{"formula": "monoclinic HfO2", "sg": "P21/c", "case": "Co on Hf's site, charge 0, spin 5/2, about C1 symmetry, nucleus: O with 2 Hf at 2.01 to 2.02 Å and 1 Co at 2.06 Å, 2.06 Å from the atom with the most spin", "xc": "r2SCAN on HSE06 geometries", "remark": "a lower, rearranged state exists; in a test radical the isotropic part was over 25% off the all-electron value", "isotropic ¹⁷O hyperfine coupling a [MHz]": -11.8, "axial ¹⁷O hyperfine coupling b (A∥ = a + 2b) [MHz]": -4.82}
{"formula": "vapor-phase ligand metathesis of MoF6 with SiH(CH3)3 giving MoHF5 and SiF(CH3)3", "xc": "transition-state theory with Eckart tunneling on PW6B95-D3(BJ)//ωB97X-D3(BJ)", "remark": "not checked against measurements; part of the path wasn't followed, so the barrier may be higher", "log10 of the rate constant in cm³ molecule⁻¹ s⁻¹ (100 °C, high-pressure limit)": -21.6, "log10 of the rate constant in cm³ molecule⁻¹ s⁻¹ (200 °C, high-pressure limit)": -20.1, "log10 of the rate constant in cm³ molecule⁻¹ s⁻¹ (300 °C, high-pressure limit)": -19.1, "log10 of the rate constant in cm³ molecule⁻¹ s⁻¹ (400 °C, high-pressure limit)": -18.4}
{"formula": "reaction Ni(PF3)4(g) + Al(CH3)3(g) → NiAl(s) + 4 PF3(g) + 3/2 C2H6(g)", "xc": "RPBE//rev-vdW-DF2", "remark": "this method missed its lab check, putting depositions too far uphill", "electronic reaction energy [eV]": -0.69, "reaction free energy with each gas at 1 bar (200 °C) [eV]": -3.03, "reaction free energy with each gas at 1 bar (300 °C) [eV]": -3.48, "reaction free energy with each gas at 1 bar (400 °C) [eV]": -3.92}
{"formula": "Ru(0001) with one hcp-bound O atom per four top-layer Ru atoms (2×2 periodicity)", "case": "O atom (bonded to H and S; donating an H bond to O) of intact adsorbed MeSO3H, adsorbed at a surface density of 0.99 × 10¹⁴ per cm²", "xc": "r2SCAN+rVV10", "remark": "at best metastable, as a reacted form is lower", "bond length O-H [Å]": 1.02, "bond length O-S [Å]": 1.55, "hydrogen-bond length from H to its acceptor (donated to O) [Å]": 1.52, "height above the adsorbate-free surface's top heavy atom [Å]": 2.3}
{"formula": "MnP-type NiSi", "sg": "Pnma, orthorhombic", "case": "Mn-vacancy pair (Mn_{Ni}–V_{Ni}), most stable configuration on the diffusion path", "xc": "DFT (r2SCAN)", "remark": "not checked against measurements", "local moment on the solute [μB]": 1.7, "change in the total moment from the defect [μB]": 1.6}
{"formula": "non-crystalline In–Ga–Zn oxide with [In]:[Ga]:[Zn] = 1:1:4", "case": "O atom (neighbours Zn at 1.94 Å (which has 3 O), Zn at 1.95 Å (4 O), In at 2.07 Å (6 O), Zn at 2.17 Å (5 O); 3.28 Å from the defect) at an O vacancy (charge +1; the missing O was bonded to 4 Zn; nearest metals Zn at 1.8 Å, Zn at 1.9 Å, Zn at 2.0 Å, Zn at 3.0 Å and Zn at 3.3 Å)", "xc": "DFT (r2SCAN)", "remark": "not checked against measurements; a learned potential made the glass; it may ionize in a larger cell; this form is never the stable one in HSE06", "isotropic ¹⁷O hyperfine coupling [MHz]": -49.7, "principal ¹⁷O hyperfine value (smallest in size) [MHz]": -44.2, "principal ¹⁷O hyperfine value (middle in size) [MHz]": -44.5, "principal ¹⁷O hyperfine value (largest in size) [MHz]": -60.4}
{"formula": "gaseous RuO3", "case": "name: ruthenium trioxide", "xc": "CCSD(T)//ωB97X-D3(BJ)", "vertical ionization energy [eV]": 10.91}
{"formula": "fcc Ir(111)/Ir(111) interface with 6.9 × 10¹⁴ C atoms/cm² between the two sides", "case": "stack order bottom → top, close-packed atomic rows parallel, both electrodes aligned", "xc": "RPBE", "remark": "the same calculation in r2SCAN missed its lab check; an idealized interface", "work of separation (at the weakest cut) [J/m²]": 2.69}
{"formula": "non-crystalline In–Ga–Zn oxide with [In]:[Ga]:[Zn] = 5:1:6", "case": "In atom (bonded to 5 O and 1 H; to 5 O without the defect; 2.17 Å from the defect) at interstitial H (charge -1; as H on metal; nearest metals In at 2.1 Å, In at 2.2 Å, In at 2.2 Å, In at 2.9 Å and Zn at 2.9 Å)", "xc": "LAK on r2SCAN geometries", "remark": "such values missed their lab check, which had only other elements; a learned potential made the glass; usually not the lowest form at this charge", "quadrupole coupling C_Q of ¹¹⁵In [MHz]": -100}
{"formula": "Al on Ti's site in a stack of amorphous Ta2O5 between TiN(001) electrodes with 5.2 more O per nm²", "case": "topmost electrode plane facing the oxide at interface 1, 5 N + 1 O ligands, N_s = 8.6×10¹³ cm⁻²", "xc": "hybrid DFT (HSE06)", "remark": "one site in one model", "Bader charge of the Al atom [e]": 2.53}
{"formula": "Si vacancy close to the interface of a Si0.5Ge0.5 epilayer pseudomorphically strained to Si(001)", "case": "2.0 Å from interface 1 into the Si, bonded to 4 Si atoms", "xc": "TASK", "remark": "one site in one model; a metastable level in HSE06; a nearby site is lower; a lower state of another sort isn't counted; the same calculation in HSE06 missed its lab check", "transition level above valence band of Si0.5Ge0.5 (0/-1) [eV]": 0.16, "transition level above valence band of Si0.5Ge0.5 (-1/-2) [eV]": 0.06}
{"formula": "Si(100)-(2×1), with one Cl on each dimer atom", "case": "etch step (*Ge)SiCl3 + HCl(g) → *GeH + SiCl4(g) (HCl breaking the last Si-Ge back bond; once the site has reacted with 2 Cl2; Ge in place of two of the site's Si neighbours), 1.18 nm² cell", "xc": "HSE06-D3(BJ)//r2SCAN+rVV10", "remark": "not checked against measurements; includes the strain of a crowded layer; other bonds change too", "reaction energy (from the separated reactants to the separated products) [eV]": -2.42, "reaction energy (from the separated reactants to the adsorbed products, before desorption) [eV]": -2.86, "desorption energy of the gaseous product [eV]": 0.44}